DFT results

Within DFT (PBE), zincblende Si0.5Ge0.5 is found to have a V/N of 22 Å^3/atom.
Within DFT-LDA, a neutral Co-site vacancy in full-Heusler Co2FeSi (supercell of 32 atoms) (remark: doubtful) is found to have a density of states within about 0.4 eV of the Fermi energy of 0.851 states/eV per atom and an electron spin polarization in an energy window around E_F of -46.37 %.
MnNi3Al4 [P4/mmm] was studied in DFT (PBE) (remark: doubtful: it includes the strain energy of another functional's geometry), where its E_form equals -0.5 eV per atom.
Within r2SCAN meta-GGA, Al3AsP2O12 [C2, no. 5] (remark: doubtful: it includes the strain energy of another functional's geometry) is found to have an E_form of -2.7 eV per atom.
Within r2SCAN meta-GGA, the (11-20) surface of NiAuSn2 [P-3m1, no. 164] (4.2 Å thin film) is found to have a density of states within about 0.2 eV of the Fermi energy of 0.409 states/eV per atom.
WCr2Si6 [C222, no. 21] was studied in PET-OMat-S (machine-learned potential), where its polycrystalline shear modulus in the Voigt-Reuss-Hill approximation equals 132.7 GPa, its E_Hill equals 328.9 GPa, its ν_VRH equals 0.239, its polycrystalline P-wave velocity equals 7.598 km s⁻¹, its transverse wave speed c_T in a polycrystalline solid equals 4.447 km s⁻¹ and its Debye temperature derived from elastic moduli equals 631.8 K.
A neutral Ti-site vacancy in TiTaNbC3 [P2/m, no. 10] (supercell of 24 atoms) was studied in optB88-vdW, where its density of states within about 0.4 eV of the Fermi energy equals 0.281 states/eV per atom.
A neutral O-site vacancy (next to 1 Cd and 3 Mg) in MgCd2ZnO4 [P3m1, no. 156] (supercell of 32 atoms) was studied in DFT (PBEsol), where its calculated width of the largest electronic gap close to E_F equals 0.757 eV and its calculated HOMO-LUMO gap equals 0.757 eV.